Calculated properties

formula, space group, case, functional, hole mass (harmonic mean over directions) [m_e]
Ta2MoO8, Cmm2, at 15 GPa, DFT-r2SCAN, 2.251